Task: estimate the RPBE result for cubic cobalt aluminide (CoAl) in Pm-3m ((100) biaxial tension, equal in-plane strains, zero out-of-plane normal stress) (remark: past the first instability in r2SCAN).
Answer: average biaxial true stress at 6% equibiaxial strain 15.4 GPa, average biaxial true stress at 8% equibiaxial strain 19.1 GPa, average biaxial true stress at 10% equibiaxial strain 22.2 GPa, average biaxial true stress at 12% equibiaxial strain 24.7 GPa, average biaxial true stress at 14% equibiaxial strain 26.4 GPa and average biaxial true stress at 16% equibiaxial strain 27.5 GPa

Task: estimate the RPBE result for tetragonal niobium trialuminide (NbAl3) in I4/mmm (D0₂₂, equal biaxial tensile strain within the (110) plane, zero stress along the plane normal) (remark: past the first instability in r2SCAN).
Answer: average biaxial true stress at 14% equibiaxial strain 21.2 GPa, average biaxial true stress at 16% equibiaxial strain 21.7 GPa, average biaxial true stress at 18% equibiaxial strain 21.9 GPa, average biaxial true stress at 20% equibiaxial strain 21.8 GPa, average biaxial true stress at 22% equibiaxial strain 21.6 GPa and average biaxial true stress at 24% equibiaxial strain 21.1 GPa